Relaxed structures from a DFT study of In on Ge's site next to N on Ge's site in Ge (Fd-3m)

They can include metastable forms and reference structures, such as a clean host or a free molecule. Learned potentials proposed many of the starting structures, and made any amorphous part.

A periodic cell (Ge254InN), relaxed in HSE06:
256
Lattice="-11.372 11.372 11.372 11.372 -11.372 11.372 11.372 11.372 -11.372" pbc="T T T"
Ge 8.541 8.543 -8.539
Ge 9.96 10.016 -7.171
Ge 7.173 12.803 -7.171
Ge 7.116 7.119 -7.115
Ge 12.797 7.108 -7.106
Ge 14.22 5.685 -5.68
Ge 5.692 8.536 -5.694
Ge 11.377 8.567 -5.722
Ge 8.542 11.385 -5.7
Ge 5.724 14.22 -5.722
Ge 12.793 4.265 -4.265
Ge 4.272 7.115 -4.27
Ge 9.954 7.132 -4.29
Ge 7.116 9.959 -4.277
Ge 4.289 12.797 -4.29
Ge 12.798 9.934 -4.248
Ge 7.091 15.641 -4.248
Ge 5.712 5.688 -2.871
Ge 11.371 5.699 -2.856
Ge 8.532 8.536 -2.85
Ge 5.693 11.376 -2.85
Ge 2.856 14.214 -2.856
Ge 8.528 2.845 -2.843
Ge 14.213 2.842 -2.842
Ge 2.761 2.883 -2.755
Ge 14.221 8.513 -2.831
Ge 5.67 17.064 -2.831
Ge 7.102 1.43 -1.413
Ge 12.791 1.422 -1.421
Ge 4.291 4.295 -1.443
Ge 9.95 4.272 -1.427
Ge 15.637 4.261 -1.418
Ge 1.452 7.135 -1.443
Ge 7.109 7.112 -1.428
Ge 12.793 7.101 -1.416
Ge 4.268 9.952 -1.428
Ge 9.952 9.953 -1.423
Ge 1.428 12.793 -1.428
Ge 7.11 12.795 -1.423
Ge 4.258 15.637 -1.416
Ge 1.418 18.48 -1.418
Ge 2.837 5.68 -0.071
Ge 8.528 0 0.002
Ge 14.213 0.001 -0.001
Ge 19.942 0.041 -0.039
Ge 2.761 0.088 0.04
Ge 5.672 2.846 0.003
Ge 11.37 2.846 0.003
Ge 17.062 2.842 -0.001
Ge 8.526 5.686 -0.002
Ge 14.215 5.683 0.005
Ge 0.003 8.515 0.003
Ge 5.674 8.517 0
Ge 11.371 8.529 0
Ge 2.843 11.369 -0.002
Ge 8.527 11.37 0
Ge 0.003 14.213 0.003
Ge 5.685 14.214 0
Ge 2.84 17.058 0.005
In 1.23 4.073 1.23
Ge 1.427 -1.429 1.428
Ge 12.793 -1.422 1.422
Ge 18.518 -1.382 1.417
Ge 9.95 1.415 1.429
Ge 15.637 1.425 1.418
Ge 7.103 4.262 1.419
Ge 12.791 4.271 1.428
Ge 4.236 7.08 1.402
Ge 9.948 7.107 1.42
Ge 1.419 9.946 1.419
Ge 7.101 9.944 1.417
Ge -1.428 12.793 1.429
Ge 4.263 12.791 1.42
Ge 1.428 15.634 1.428
Ge -1.418 18.48 1.418
Ge 4.291 1.4 1.452
Ge -1.443 7.135 1.452
Ge 14.22 -2.837 2.842
Ge 5.712 -0.028 2.845
Ge 17.072 0.012 2.833
Ge 0.04 0.088 2.761
Ge 2.837 2.772 2.837
Ge 8.526 2.841 2.843
Ge 14.215 2.848 2.84
Ge -2.755 2.883 2.761
Ge -0.071 5.68 2.837
Ge 5.669 5.677 2.834
Ge 2.834 8.512 2.834
Ge 8.522 8.523 2.84
Ge -0.003 11.369 2.843
Ge 5.68 11.366 2.84
Ge 0.005 17.058 2.84
Ge 2.85 -2.847 2.851
Ge 11.371 -0.013 2.856
Ge 11.37 5.696 2.853
Ge -2.856 14.214 2.856
Ge 2.853 14.213 2.853
Ge 4.236 4.245 4.237
Ge 1.401 7.08 4.237
Ge 7.116 -4.272 4.276
Ge 12.797 -4.263 4.265
Ge 4.272 -1.427 4.273
Ge 9.953 -1.447 4.289
Ge 15.648 -1.413 4.257
Ge 1.452 1.4 4.292
Ge 7.109 1.415 4.269
Ge 12.793 1.427 4.258
Ge -1.443 4.295 4.292
Ge 9.948 4.263 4.264
Ge 15.637 4.268 4.266
Ge -4.271 7.116 4.273
Ge 7.095 7.099 4.256
Ge 12.792 7.124 4.281
Ge 4.255 9.939 4.256
Ge 9.948 9.946 4.259
Ge -1.428 9.952 4.269
Ge -4.29 12.797 4.289
Ge 1.42 12.791 4.264
Ge 7.103 12.791 4.259
Ge -1.416 15.637 4.258
Ge 4.28 15.635 4.281
Ge 8.541 -5.696 5.7
Ge 14.222 -5.678 5.682
Ge 5.692 -2.851 5.693
Ge 11.377 -2.879 5.724
Ge 2.845 -0.028 5.713
Ge 8.532 -0.007 5.693
Ge 14.221 0.012 5.67
Ge 0.003 2.846 5.672
Ge 5.674 2.843 5.674
Ge 11.371 2.843 5.686
Ge -2.872 5.689 5.713
Ge 2.834 5.677 5.669
Ge 8.522 5.683 5.68
Ge 14.213 5.692 5.692
Ge -5.694 8.536 5.693
Ge -0.001 8.517 5.674
Ge 5.678 8.521 5.678
Ge 11.367 8.553 5.71
Ge -2.851 11.376 5.693
Ge 2.84 11.366 5.68
Ge 8.517 11.36 5.671
Ge -5.723 14.22 5.724
Ge 0 14.214 5.686
Ge 5.71 14.211 5.71
Ge -2.831 17.064 5.67
Ge 7.146 -7.112 7.147
Ge 12.799 -7.101 7.1
Ge 4.276 -4.272 7.116
Ge 7.116 -1.434 7.116
Ge 12.798 -1.405 7.091
Ge -1.413 1.43 7.102
Ge 4.268 1.415 7.109
Ge 9.952 1.42 7.11
Ge 1.419 4.262 7.103
Ge 7.101 4.26 7.101
Ge 12.794 4.264 7.107
Ge -7.116 7.119 7.116
Ge -1.428 7.112 7.109
Ge 4.255 7.099 7.096
Ge 9.948 7.102 7.103
Ge 1.417 9.944 7.101
Ge 7.099 9.942 7.099
Ge -4.278 9.959 7.116
Ge -1.423 12.795 7.11
Ge 4.258 12.791 7.103
Ge 9.936 12.779 7.089
Ge -4.248 15.641 7.091
Ge 9.96 -4.328 7.173
Ge -7.171 12.803 7.174
Ge 5.7 -5.696 8.541
Ge 8.542 -2.857 8.542
Ge 14.217 -2.816 8.501
Ge 0.002 0 8.528
Ge 5.693 -0.007 8.533
Ge 11.374 -0.001 8.529
Ge -2.843 2.845 8.528
Ge 2.843 2.841 8.527
Ge 8.527 2.843 8.527
Ge -0.003 5.686 8.526
Ge 5.68 5.683 8.523
Ge 11.371 5.685 8.53
Ge -8.539 8.543 8.541
Ge -2.851 8.536 8.533
Ge 2.84 8.523 8.523
Ge 8.517 8.514 8.517
Ge -5.701 11.385 8.542
Ge 0 11.37 8.527
Ge 5.671 11.36 8.517
Ge 8.57 -8.568 8.57
Ge 11.412 -5.768 8.617
Ge 4.263 4.263 9.948
Ge 1.42 7.107 9.948
Ge 7.103 7.102 9.948
Ge 4.258 9.946 9.948
Ge 9.936 9.932 9.936
Ge 7.089 12.779 9.936
Ge 7.173 -4.328 9.96
Ge 4.289 -1.447 9.954
Ge 9.959 -1.427 9.959
Ge 1.428 1.415 9.95
Ge 7.11 1.42 9.952
Ge -1.428 4.272 9.95
Ge 9.951 4.262 9.951
Ge -4.29 7.132 9.954
Ge -7.171 10.016 9.96
Ge -1.423 9.953 9.952
Ge 12.543 -9.784 10.117
Ge 10.117 -7.358 10.117
N 11.237 -8.663 11.238
Ge 8.617 -5.768 11.412
Ge 5.724 -2.879 11.377
Ge 2.856 -0.013 11.371
Ge 8.529 -0.001 11.374
Ge 0.003 2.846 11.37
Ge 5.685 2.843 11.371
Ge -2.856 5.699 11.371
Ge 2.853 5.696 11.37
Ge 8.529 5.685 11.371
Ge 0 8.529 11.371
Ge 11.37 8.533 11.371
Ge -5.723 8.567 11.377
Ge 5.71 8.553 11.368
Ge 10.117 -9.784 12.543
Ge 7.1 -7.101 12.8
Ge 4.265 -4.263 12.797
Ge 1.422 -1.422 12.793
Ge 7.091 -1.405 12.798
Ge -1.421 1.422 12.791
Ge 4.258 1.427 12.794
Ge -4.265 4.265 12.793
Ge 1.428 4.271 12.791
Ge 7.107 4.264 12.794
Ge -7.106 7.108 12.797
Ge -1.416 7.101 12.794
Ge 4.28 7.124 12.792
Ge -4.248 9.934 12.798
Ge 5.681 -5.678 14.223
Ge 2.842 -2.837 14.221
Ge 8.501 -2.816 14.218
Ge -0.001 0.001 14.214
Ge 5.67 0.012 14.221
Ge -2.843 2.842 14.214
Ge 2.84 2.848 14.215
Ge -5.68 5.685 14.221
Ge 0.005 5.683 14.215
Ge 5.692 5.692 14.214
Ge -2.831 8.513 14.221
Ge 4.256 -1.413 15.648
Ge 1.418 1.425 15.637
Ge -1.418 4.261 15.637
Ge 4.266 4.268 15.637
Ge 2.833 0.012 17.072
Ge -0.002 2.842 17.062
Ge 1.417 -1.382 18.519
Ge -0.039 0.041 19.942

A periodic cell (Ge254InN), relaxed in r2SCAN:
256
Lattice="-11.3521 11.3521 11.3521 11.3521 -11.3521 11.3521 11.3521 11.3521 -11.3521" pbc="T T T"
Ge 12.776 9.925 -9.927
Ge 8.524 8.527 -8.524
Ge 9.94 9.996 -7.156
Ge 7.157 12.779 -7.156
Ge 7.102 7.105 -7.103
Ge 12.773 7.094 -7.094
Ge 14.194 5.674 -5.67
Ge 11.356 8.55 -5.711
Ge 8.525 11.364 -5.69
Ge 5.711 14.195 -5.711
Ge 12.769 4.257 -4.257
Ge 4.263 7.102 -4.263
Ge 9.934 7.118 -4.282
Ge 7.101 9.94 -4.269
Ge 12.774 9.915 -4.24
Ge 7.076 15.613 -4.24
Ge 5.702 5.678 -2.867
Ge 11.349 5.688 -2.851
Ge 2.849 14.189 -2.851
Ge 8.512 2.839 -2.838
Ge 14.187 2.837 -2.837
Ge 2.758 2.877 -2.753
Ge 8.516 8.52 -2.845
Ge 14.194 8.497 -2.826
Ge 5.681 11.355 -2.845
Ge 5.658 17.033 -2.826
Ge 7.088 1.426 -1.411
Ge 12.767 1.419 -1.418
Ge 4.283 4.288 -1.442
Ge 9.931 4.263 -1.425
Ge 15.608 4.253 -1.416
Ge 1.448 7.122 -1.442
Ge 7.095 7.098 -1.426
Ge 12.769 7.088 -1.413
Ge 4.259 9.934 -1.425
Ge 9.932 9.935 -1.42
Ge 1.424 12.77 -1.425
Ge 7.095 12.772 -1.421
Ge 4.248 15.608 -1.413
Ge 1.414 18.447 -1.416
Ge 2.832 5.671 -0.072
Ge 8.512 0 0.001
Ge 14.187 0 -0.001
Ge 19.904 0.039 -0.037
Ge 2.758 0.084 0.039
Ge 5.661 2.84 0.002
Ge 11.348 2.84 0.003
Ge 17.031 2.836 -0.001
Ge 8.51 5.675 -0.003
Ge 14.188 5.673 0.005
Ge 0.001 8.5 0.002
Ge 5.663 8.502 -0.001
Ge 11.349 8.513 0
Ge 2.836 11.349 -0.003
Ge 8.51 11.349 0
Ge 0.001 14.188 0.003
Ge 5.673 14.189 0
Ge 2.833 17.027 0.005
In 1.228 4.068 1.229
Ge 12.769 -1.42 1.419
Ge 18.483 -1.382 1.415
Ge 9.931 1.412 1.426
Ge 15.608 1.422 1.415
Ge 7.089 4.254 1.416
Ge 12.767 4.262 1.425
Ge 18.438 4.263 1.426
Ge 4.228 7.067 1.398
Ge 9.929 7.094 1.417
Ge 1.415 9.928 1.416
Ge 7.087 9.926 1.415
Ge 12.769 9.932 1.419
Ge -1.427 12.77 1.426
Ge 4.254 12.768 1.417
Ge 1.423 15.606 1.425
Ge 7.093 15.609 1.419
Ge -1.417 18.447 1.415
Ge 4.283 1.396 1.45
Ge -1.443 7.122 1.45
Ge 2.844 -2.844 2.846
Ge 14.194 -2.833 2.836
Ge 5.701 -0.03 2.84
Ge 17.04 0.011 2.829
Ge 0.037 0.084 2.759
Ge 2.831 2.766 2.833
Ge 8.51 2.835 2.838
Ge 14.188 2.842 2.835
Ge -2.755 2.876 2.759
Ge -0.074 5.67 2.833
Ge 5.657 5.666 2.829
Ge 11.348 5.685 2.848
Ge 2.827 8.496 2.829
Ge 8.506 8.507 2.835
Ge -0.004 11.349 2.838
Ge 5.668 11.345 2.835
Ge 11.349 11.352 2.837
Ge 2.846 14.187 2.848
Ge 8.513 14.189 2.837
Ge 0.003 17.027 2.835
Ge 11.35 -0.013 2.85
Ge 15.618 -1.411 4.249
Ge 4.228 4.236 4.229
Ge 1.397 7.067 4.229
Ge 7.081 7.085 4.248
Ge 4.246 9.92 4.248
Ge 7.102 -4.266 4.268
Ge 12.773 -4.256 4.257
Ge 4.263 -1.426 4.265
Ge 9.934 -1.444 4.28
Ge 1.449 1.396 4.284
Ge 7.095 1.412 4.261
Ge 12.769 1.424 4.25
Ge -1.443 4.287 4.284
Ge 9.929 4.255 4.256
Ge 15.607 4.26 4.259
Ge -4.265 7.102 4.265
Ge 12.768 7.11 4.272
Ge -1.427 9.934 4.261
Ge 9.928 9.928 4.251
Ge 1.416 12.768 4.256
Ge 7.088 12.768 4.251
Ge -1.415 15.608 4.25
Ge 4.271 15.607 4.272
Ge 8.524 -5.686 5.689
Ge 14.196 -5.669 5.671
Ge 11.356 -2.874 5.712
Ge 5.681 -2.847 5.682
Ge 17.033 -2.832 5.668
Ge 2.838 -0.029 5.703
Ge 8.516 -0.008 5.682
Ge 14.194 0.011 5.659
Ge 0.001 2.84 5.662
Ge 5.663 2.837 5.665
Ge 11.349 2.838 5.675
Ge -2.869 5.678 5.703
Ge 2.827 5.666 5.658
Ge 8.506 5.673 5.67
Ge 14.187 5.681 5.682
Ge -0.002 8.502 5.665
Ge 5.667 8.506 5.668
Ge 11.346 8.537 5.699
Ge 2.833 11.345 5.67
Ge 8.501 11.341 5.662
Ge -2.847 11.355 5.682
Ge -5.713 14.195 5.712
Ge -0.002 14.189 5.675
Ge 5.698 14.185 5.699
Ge -2.828 17.033 5.659
Ge 7.131 -7.099 7.133
Ge 12.776 -7.089 7.087
Ge 4.266 -4.265 7.103
Ge 7.101 -1.432 7.103
Ge 12.774 -1.403 7.078
Ge -1.413 1.426 7.09
Ge 4.259 1.412 7.096
Ge 9.933 1.417 7.097
Ge 15.631 1.421 7.07
Ge 1.415 4.254 7.09
Ge 7.087 4.252 7.089
Ge 12.77 4.256 7.095
Ge -7.105 7.105 7.103
Ge -1.427 7.098 7.096
Ge 4.246 7.085 7.083
Ge 9.928 7.089 7.09
Ge -4.271 9.94 7.103
Ge 1.413 9.926 7.089
Ge 7.085 9.924 7.087
Ge -1.422 12.772 7.097
Ge 4.249 12.768 7.09
Ge 9.918 12.757 7.077
Ge -4.242 15.613 7.078
Ge 9.94 -4.318 7.158
Ge -7.158 12.779 7.158
Ge 5.688 -5.686 8.526
Ge 8.524 -2.852 8.526
Ge 14.191 -2.811 8.485
Ge 0 -0.001 8.513
Ge 5.681 -0.008 8.517
Ge 11.352 -0.002 8.514
Ge -2.84 2.839 8.513
Ge 2.836 2.835 8.511
Ge 8.51 2.837 8.512
Ge -0.004 5.675 8.511
Ge 5.668 5.672 8.507
Ge 11.349 5.674 8.515
Ge -8.525 8.527 8.526
Ge -2.847 8.52 8.517
Ge 2.833 8.508 8.507
Ge 8.501 8.499 8.503
Ge -0.002 11.349 8.512
Ge 5.66 11.341 8.503
Ge -5.691 11.364 8.526
Ge 8.553 -8.552 8.554
Ge 11.39 -5.755 8.599
Ge 7.157 -4.318 9.942
Ge 4.279 -1.444 9.936
Ge 9.939 -1.425 9.941
Ge 1.424 1.412 9.932
Ge 7.095 1.417 9.934
Ge -1.427 4.263 9.932
Ge 4.254 4.255 9.93
Ge 9.932 4.254 9.934
Ge -4.284 7.118 9.936
Ge 1.416 7.094 9.93
Ge 7.089 7.089 9.93
Ge -1.422 9.935 9.934
Ge 4.25 9.928 9.93
Ge 9.917 9.915 9.919
Ge -7.157 9.996 9.941
Ge 7.076 12.757 9.919
Ge 12.528 -9.773 10.094
Ge 10.093 -7.337 10.094
N 11.219 -8.647 11.219
Ge 0.001 2.84 11.35
Ge 2.846 5.685 11.349
Ge 5.698 8.537 11.347
Ge 8.597 -5.755 11.391
Ge 5.71 -2.874 11.357
Ge 2.848 -0.013 11.351
Ge 8.512 -0.001 11.354
Ge 5.673 2.838 11.351
Ge -2.853 5.688 11.351
Ge 8.513 5.674 11.351
Ge -5.713 8.55 11.357
Ge -0.002 8.513 11.351
Ge 11.349 8.518 11.351
Ge 10.092 -9.773 12.529
Ge 4.255 -4.256 12.775
Ge 7.076 -1.403 12.776
Ge -1.42 1.419 12.769
Ge 4.248 1.424 12.771
Ge 1.423 4.262 12.768
Ge 7.093 4.256 12.771
Ge -7.095 7.095 12.775
Ge -1.415 7.088 12.771
Ge 4.271 7.11 12.769
Ge -4.242 9.915 12.776
Ge 5.669 -5.669 14.198
Ge 2.834 -2.833 14.195
Ge 8.483 -2.811 14.192
Ge 5.657 0.011 14.196
Ge 2.833 2.842 14.19
Ge 8.499 2.837 14.202
Ge -5.672 5.674 14.195
Ge 0.003 5.673 14.19
Ge 5.68 5.681 14.188
Ge -2.828 8.497 14.196
Ge 4.247 -1.411 15.62
Ge 1.414 1.422 15.61
Ge 7.068 1.421 15.632
Ge -1.418 4.253 15.61
Ge 4.257 4.26 15.609
Ge 5.666 -2.832 17.034
Ge 2.827 0.011 17.041
Ge -0.003 2.836 17.032
Ge 1.414 -1.382 18.485
Ge -0.039 0.039 19.906

A periodic cell (Ge254InN, charge -1, net moment 1 μB), relaxed in r2SCAN:
256
Lattice="-11.3521 11.3521 11.3521 11.3521 -11.3521 11.3521 11.3521 11.3521 -11.3521" pbc="T T T"
Ge 12.769 9.933 -9.93
Ge 9.93 12.767 -9.928
Ge 14.191 8.511 -8.51
Ge 11.352 11.349 -8.511
Ge 7.101 7.096 -7.093
Ge 12.779 7.087 -7.085
Ge 9.938 9.927 -7.089
Ge 7.119 12.744 -7.074
Ge 8.52 5.674 -5.672
Ge 14.197 5.667 -5.662
Ge 11.359 8.51 -5.671
Ge 8.541 11.353 -5.652
Ge 7.097 4.257 -4.255
Ge 4.262 7.102 -4.264
Ge 7.101 9.931 -4.257
Ge 7.088 15.603 -4.265
Ge 12.825 4.246 -4.201
Ge 9.944 7.088 -4.25
Ge 15.615 7.059 -4.22
Ge 2.837 2.84 -2.838
Ge 8.516 2.837 -2.838
Ge 14.263 2.816 -2.757
Ge 19.82 2.858 -2.792
Ge 17.047 5.63 -2.792
Ge 5.675 5.679 -2.84
Ge 11.367 5.667 -2.829
Ge 8.52 8.51 -2.836
Ge 14.197 8.5 -2.828
Ge 5.678 11.353 -2.842
Ge 1.415 1.423 -1.416
Ge 4.258 4.257 -1.418
Ge 9.941 4.251 -1.412
Ge 12.825 7.04 -1.408
Ge 1.421 7.099 -1.423
Ge 7.097 7.094 -1.418
Ge 4.258 9.934 -1.422
Ge 9.953 9.914 -1.415
Ge 7.099 12.767 -1.421
Ge 4.252 15.614 -1.421
Ge 18.282 1.645 -1.254
Ge 15.834 4.092 -1.254
N 17.157 2.967 -0.129
Ge 2.836 0.004 0.005
Ge 8.518 0.001 -0.002
Ge 19.785 0.073 0.022
Ge 5.678 2.836 0.002
Ge 11.369 2.837 0.002
Ge 14.263 5.595 0.022
Ge 2.837 5.676 -0.001
Ge 8.516 5.676 0.001
Ge 5.676 8.515 -0.001
Ge 11.382 8.484 0.002
Ge 2.83 11.344 -0.002
Ge 8.524 11.344 -0.002
Ge 0.001 14.19 -0.001
Ge 5.674 14.189 -0.002
Ge 2.829 17.038 -0.002
In 15.814 1.625 1.213
Ge 18.282 4.093 1.194
Ge 7.098 -1.418 1.418
Ge 12.802 -1.388 1.394
Ge 18.472 -1.44 1.446
Ge 4.259 1.415 1.423
Ge 9.94 1.422 1.416
Ge 1.415 4.255 1.415
Ge 7.097 4.261 1.423
Ge 12.75 4.282 1.446
Ge 4.257 7.096 1.419
Ge 9.918 7.113 1.422
Ge 15.604 7.092 1.424
Ge 1.405 9.919 1.416
Ge 7.089 9.941 1.419
Ge -1.419 12.771 1.419
Ge 4.253 12.767 1.417
Ge 1.426 15.603 1.419
Ge -1.401 18.432 1.422
Ge 8.52 -2.833 2.836
Ge 14.2 -2.817 2.828
Ge 5.678 -0.008 2.846
Ge 11.373 0.01 2.828
Ge 17.095 0.012 2.826
Ge 2.836 2.834 2.834
Ge 8.518 2.84 2.837
Ge 19.785 2.816 2.765
Ge 14.202 2.905 2.826
Ge 17.005 5.595 2.765
Ge -0.014 5.667 2.83
Ge 5.677 5.686 2.847
Ge 11.327 5.703 2.837
Ge 2.834 8.511 2.837
Ge 8.502 8.529 2.843
Ge 14.186 8.515 2.842
Ge -0.004 11.348 2.837
Ge 5.671 11.356 2.839
Ge -2.828 14.192 2.847
Ge 2.841 14.186 2.839
Ge 0.015 17.017 2.843
Ge -2.811 19.842 2.837
Ge 12.781 -4.243 4.247
Ge 9.946 -1.409 4.247
Ge 15.634 -1.388 4.226
Ge 12.801 1.444 4.226
Ge -1.475 4.246 4.203
Ge 4.257 4.251 4.25
Ge 1.409 7.087 4.249
Ge -1.427 9.924 4.249
Ge 7.098 -4.253 4.254
Ge 4.26 -1.433 4.271
Ge 1.417 1.416 4.258
Ge 7.098 1.42 4.256
Ge 9.933 4.263 4.259
Ge 15.582 4.282 4.278
Ge 7.091 7.116 4.276
Ge 12.765 7.1 4.263
Ge 4.253 9.933 4.259
Ge 9.925 9.942 4.267
Ge 1.418 12.768 4.259
Ge 7.092 12.775 4.26
Ge -1.399 15.606 4.276
Ge 4.261 15.607 4.26
Ge -0.03 2.836 5.646
Ge 8.52 -5.669 5.668
Ge 14.192 -5.669 5.671
Ge 5.679 -2.86 5.698
Ge 11.358 -2.831 5.669
Ge 17.028 -2.825 5.663
Ge 2.839 -0.004 5.68
Ge 8.52 0.002 5.671
Ge 14.2 0.01 5.655
Ge 5.677 2.838 5.675
Ge 11.364 2.838 5.663
Ge 17.026 2.837 5.659
Ge -2.848 5.667 5.661
Ge 2.833 5.665 5.661
Ge 8.511 5.682 5.68
Ge 14.191 5.703 5.7
Ge -0.005 8.509 5.669
Ge 5.673 8.544 5.706
Ge 11.347 8.521 5.681
Ge -2.85 11.348 5.661
Ge 2.834 11.349 5.675
Ge 8.504 11.36 5.69
Ge -5.676 14.192 5.675
Ge 0.03 14.188 5.706
Ge 5.676 14.191 5.684
Ge 7.105 -7.085 7.089
Ge 12.774 -7.091 7.091
Ge 9.939 -4.25 7.089
Ge 1.427 -1.428 7.103
Ge 7.098 -1.416 7.091
Ge 12.781 -1.409 7.081
Ge -1.401 1.416 7.11
Ge 4.257 1.419 7.095
Ge 9.94 1.425 7.088
Ge 15.612 1.422 7.088
Ge 1.4 4.253 7.075
Ge 7.094 4.259 7.097
Ge 12.768 4.263 7.095
Ge -7.099 7.113 7.11
Ge -1.427 7.088 7.084
Ge 4.253 7.08 7.077
Ge 9.925 7.106 7.102
Ge -4.261 9.914 7.075
Ge 1.413 9.927 7.09
Ge -7.096 12.772 7.095
Ge -1.435 12.768 7.077
Ge 4.252 12.767 7.098
Ge 9.896 12.778 7.132
Ge 7.084 9.987 7.151
Ge 11.36 -5.669 8.507
Ge 8.52 -2.83 8.507
Ge 14.192 -2.833 8.507
Ge 0.015 -0.004 8.526
Ge 5.677 0 8.514
Ge 11.357 0.002 8.507
Ge -2.838 2.837 8.512
Ge 2.829 2.84 8.504
Ge 8.516 2.838 8.512
Ge 14.191 2.84 8.51
Ge -5.677 5.676 8.512
Ge -0.004 5.674 8.508
Ge 5.675 5.679 8.514
Ge 11.348 5.682 8.516
Ge -8.519 8.529 8.526
Ge -2.841 8.51 8.508
Ge 2.839 8.49 8.487
Ge 8.504 8.529 8.523
Ge -5.675 11.344 8.504
Ge -0.025 11.353 8.487
Ge 11.338 11.36 8.524
Ge 5.653 11.425 8.595
Ge 9.939 -7.085 9.923
Ge 7.105 -4.251 9.923
Ge 4.261 -1.422 9.936
Ge 9.936 -1.416 9.929
Ge 1.426 1.419 9.939
Ge 7.094 1.421 9.934
Ge 12.772 1.42 9.93
Ge -1.421 4.257 9.931
Ge 4.253 4.259 9.929
Ge 9.931 4.259 9.934
Ge -4.258 7.094 9.931
Ge 1.416 7.096 9.927
Ge 7.088 7.103 9.94
Ge 12.752 7.116 9.937
Ge -7.095 9.941 9.939
Ge -1.419 9.931 9.927
Ge 4.23 9.912 9.908
Ge 9.877 9.987 9.944
Ge 1.397 12.744 9.908
Ge -4.256 12.767 9.929
Ge 8.468 -5.722 11.333
Ge 11.33 -2.86 11.349
Ge 2.839 5.681 11.35
Ge 2.85 11.365 11.285
Ge 11.343 -8.513 11.352
Ge 5.676 -2.846 11.352
Ge 2.841 -0.001 11.357
Ge 8.513 0 11.351
Ge 0.001 2.839 11.352
Ge 5.674 2.84 11.354
Ge -2.836 5.679 11.352
Ge 8.514 5.679 11.353
Ge -5.675 8.515 11.352
Ge 0.012 8.527 11.352
Ge 5.674 8.531 11.354
Ge 11.322 8.544 11.354
Ge 9.896 -4.294 12.765
Ge 1.418 -1.42 12.774
Ge 7.092 -1.422 12.767
Ge -1.419 1.42 12.771
Ge 4.253 1.421 12.775
Ge -4.258 4.257 12.77
Ge 1.42 4.261 12.77
Ge 7.099 4.259 12.775
Ge -7.095 7.096 12.771
Ge -1.413 7.102 12.766
Ge 4.26 7.102 12.768
Ge 8.504 -2.852 14.182
Ge -0.004 0.002 14.194
Ge 5.671 -0.001 14.186
Ge -2.839 2.84 14.19
Ge 2.83 2.84 14.198
Ge -5.675 5.676 14.19
Ge 0.005 5.683 14.188
Ge 5.678 5.681 14.189
Ge 7.084 -4.313 15.555
Ge 4.253 -1.42 15.61
Ge 1.405 1.422 15.623
Ge 7.089 1.419 15.602
Ge -1.416 4.261 15.606
Ge 4.258 4.261 15.608
Ge 5.673 -2.868 16.998
Ge 2.834 0.002 17.032
Ge -0.022 2.841 17.05
Ge 1.409 -1.411 18.455
